{"formula": "LaYAgZn", "sg": "P4mm", "xc": "SOGGA", "electronic density of states near the Fermi level (within about 0.4 eV) [states/eV per atom]": 0.944}
{"formula": "hexagonal BaBr2", "xc": "GW (G0W0 from r2SCAN)", "calculated VBM–CBM gap [eV]": 5.8}
{"formula": "(010)-oriented Cu2ZnSiS3Te surface", "sg": "Cm", "case": "slab thickness = 7.5 Å", "xc": "GGA-PBEsol", "γ_surf [J/m²]": 0.5}
{"formula": "MgCd3Zn2O6", "sg": "R3", "xc": "r²SCAN", "calculated maximum bandgap in the neighbourhood of the Fermi energy [eV]": 0.766, "calculated electronic gap between occupied and empty levels [eV]": 0.766}
{"formula": "(101)-oriented Ti3TaMn2 surface", "sg": "P4/mmm", "case": "slab thickness = 11.3 Å", "xc": "r²SCAN", "magnetic moment [μB per atom]": 0.2}
{"formula": "W4STe7", "sg": "Cm", "xc": "HISS", "calculated maximum bandgap in the neighbourhood of the Fermi energy [eV]": 1.078, "calculated electronic gap between occupied and empty levels [eV]": 1.078}
{"formula": "Al2S2ClBr", "sg": "Cm", "xc": "DSH", "calculated maximum bandgap in the neighbourhood of the Fermi energy [eV]": 5.889, "calculated electronic gap between occupied and empty levels [eV]": 5.889}
{"formula": "(100)-oriented La2Se3 surface", "sg": "P21/m", "case": "slab thickness = 8.2 Å", "xc": "LDA", "ionisation energy [eV]": 5.4}
{"formula": "Al2SnO5", "sg": "Cmcm", "case": "Sb_Sn defect, 1 out of 6", "xc": "r2SCAN+rVV10", "net spin magnetization integrated over the cell [Bohr magnetons]": 0.999, "largest local magnetic moment (spin contribution) [Bohr magnetons]": 0.178}
{"formula": "La2Rh2Zn", "sg": "C2/c", "xc": "HSE", "remark": "doubtful: it includes the strain energy of another functional's geometry", "formation energy from the elements [eV per atom]": -0.8}
{"formula": "Ti2AlC MAX phase", "sg": "P63/mmc", "case": "Ru substituting for Ti, 1 in 16", "xc": "HSE", "substitution energy E_sub [eV]": 1.4}
{"formula": "Pb3SeTe2", "sg": "C2/c", "case": "(010) surface, 13.4 Å film", "xc": "r²SCAN", "γ_surf [J/m²]": 0.3}